Simulation summary

Compound, Space group, System, observed, Functional, Result
Sc2Ta2AlC2Cl, #194, -, -, r2SCAN, D_calc 7.58 g/cm3; energy above the convex hull of competing phases 65 meV per atom; cohesive energy Ec 6.49 eV atom⁻¹; density of states at the Fermi level 0.23 per eV per atom
Sc4Ta2C5, P-3m1, -, -, r2SCAN, D_calc 6.89 g/cm3; energy above the convex hull of competing phases 52 meV per atom; cohesive energy Ec 7.08 eV atom⁻¹; density of states at the Fermi level 0.25 per eV per atom
Sc2BiO, #129, -, -, r²SCAN+rVV10, D_calc 7.05 g/cm3; energy above the convex hull of competing phases 41 meV per atom; cohesive energy Ec 5.51 eV atom⁻¹; density of states at the Fermi level 0.45 per eV per atom
Ra6Pt2Se, #12, -, -, r2SCAN, D_calc 6.51 g/cm3; energy above the convex hull of competing phases 68 meV per atom; cohesive energy Ec 3.39 eV atom⁻¹; density of states at the Fermi level 0.69 per eV per atom
CoIr2, #194, -, -, r2SCAN, D_calc 18.39 g/cm3; energy above the convex hull of competing phases 27 meV per atom; cohesive energy Ec 6.30 eV atom⁻¹; density of states at the Fermi level 0.86 per eV per atom
Li4RhIrPd8Ag6In12, F-43m, -, -, rev-vdW-DF2, D_calc 9.55 g/cm3; energy above the convex hull of competing phases 47 meV per atom; density of states at the Fermi level 0.30 per eV per atom
GaV3O9, #15, -, -, r2SCAN, D_calc 3.12 g/cm3; energy above the convex hull of competing phases 5 meV per atom; cohesive energy Ec 5.67 eV atom⁻¹
Ag2Hg2PdF18, #147, -, -, r2SCAN, D_calc 5.39 g/cm3; energy above the convex hull of competing phases 17 meV per atom; cohesive energy Ec 2.31 eV atom⁻¹
BTe, #194, -, -, r²SCAN+rVV10, D_calc 5.51 g/cm3; energy above the convex hull of competing phases 163 meV per atom; cohesive energy Ec 4.21 eV atom⁻¹
V2Pt2C, #164, no spin, -, r2SCAN, D_calc 13.46 g/cm3; cohesive energy Ec 6.23 eV atom⁻¹; density of states at the Fermi level 0.775 per eV per atom
Zr2AlN, P63/mmc, -, -, r2SCAN, D_calc 5.65 g/cm3; energy above the convex hull of competing phases 57 meV per atom; cohesive energy Ec 6.14 eV atom⁻¹; density of states at the Fermi level 0.37 per eV per atom
PtCuZn2, #139, -, -, r²SCAN+rVV10, D_calc 12.22 g/cm3; energy above the convex hull of competing phases -12 meV per atom; cohesive energy Ec 3.80 eV atom⁻¹; density of states at the Fermi level 0.29 per eV per atom
manganese arsenide (MnAs), #194, -, MnAs (phase not stated): density = 6.18 g/cm³ (hexagonal), r2SCAN, D_calc 6.03 g/cm3; energy above the convex hull of competing phases 30 meV per atom; cohesive energy Ec 3.47 eV atom⁻¹; density of states at the Fermi level 0.30 per eV per atom
RaHfSe3, Pnma, -, -, r²SCAN+rVV10, D_calc 7.55 g/cm3; energy above the convex hull of competing phases -16 meV per atom; cohesive energy Ec 5.18 eV atom⁻¹
hafnium triselenide (HfSe3), #11, -, -, r²SCAN+rVV10, D_calc 7.30 g/cm3; energy above the convex hull of competing phases -14 meV per atom; cohesive energy Ec 4.88 eV atom⁻¹
ZrTe2O8, #13, -, -, r2SCAN, D_calc 5.55 g/cm3; energy above the convex hull of competing phases 46 meV per atom; cohesive energy Ec 4.67 eV atom⁻¹
TaMnSb, #139, -, -, r2SCAN, D_calc 10.19 g/cm3; energy above the convex hull of competing phases 25 meV per atom; cohesive energy Ec 4.75 eV atom⁻¹; density of states at the Fermi level 0.47 per eV per atom
In9B28N37, P3, -, -, r2SCAN, D_calc 3.70 g/cm3; energy above the convex hull of competing phases 68 meV per atom; cohesive energy Ec 6.03 eV atom⁻¹
Ag3In4O8, #166, -, -, r2SCAN, D_calc 7.41 g/cm3; energy above the convex hull of competing phases 156 meV per atom; density of states at the Fermi level 0.47 per eV per atom
NdAgCl4, #2, -, -, r²SCAN+rVV10, D_calc 4.27 g/cm3; energy above the convex hull of competing phases 57 meV per atom
YAu3Zn2, #59, -, -, r2SCAN, D_calc 12.26 g/cm3; energy above the convex hull of competing phases 2 meV per atom; cohesive energy Ec 3.47 eV atom⁻¹; density of states at the Fermi level 0.44 per eV per atom
Sr3SnO4(O2), #14, -, -, r2SCAN, D_calc 5.31 g/cm3; energy above the convex hull of competing phases 29 meV per atom; cohesive energy Ec 5.02 eV atom⁻¹
CaNi2Zn3, P6/mmm, -, -, r2SCAN, D_calc 6.37 g/cm3; energy above the convex hull of competing phases 19 meV per atom; cohesive energy Ec 2.93 eV atom⁻¹; density of states at the Fermi level 0.46 per eV per atom
Be2B2O5, Pbcn, -, -, r2SCAN, D_calc 2.20 g/cm3; energy above the convex hull of competing phases 82 meV per atom; cohesive energy Ec 6.48 eV atom⁻¹